First-principles data

| formula | case | functional | remark | defect energy offset between the two domains, magnitude [eV] |
|---|---|---|---|---|
| missing O atom at the (100) 180° domain wall of ferroelectric orthorhombic HfO2 (space group Pca2₁) | with the tetragonal pattern kept and the polar layers in register, charge +1, defect at (0.25, 0.75, 0.25) of the non-polar parent's cell, 3-fold O site, one defect per 51 Å² of wall | r²SCAN on r²SCAN+rVV10 geometries | not checked against measurements; uncorrected for its images' field, which can attract the wall | 0.005 |